Within r2SCAN+rVV10, the etch step (*N)2(*NH)Si(NH2) + HF(g) + HF(g) → (*N)(*NH)SiF(NH2) + *NH + HF(g) (HF breaking the Si-N back bond (to *N), with a second HF as the proton's relay) on a-Si3N4 surface at coverages of 4.3 nm⁻² for NH2 and 4.3 nm⁻² for NH (scission of the 1.81 Å bond at the Si with starting Si-N bonds of 1.71, 1.71, 1.81 and 1.85 Å, in-plane cell area 1.16 nm²) (remark: this method missed its lab check on barriers; a higher saddle may lie on the way; a proton is already shared or passed in the adsorbed state; its edge-sharing tetrahedra may be unusually reactive; one patch of a glass that a learned potential made; one site of one small amorphous model; the surface is metastable, as it has a lower form) is found to have an activation barrier (from the adsorbed state) of 1.61 eV. Within optB86b-vdW, an anti-aligned GeI2 bilayer in the AbC AcB registry (anion positions in capital letters, lowest atomic plane first) (remark: not checked against measurements) is found to have a valence band maximum relative to the vacuum above of -5.906 eV and a conduction band minimum relative to the vacuum above of -3.850 eV.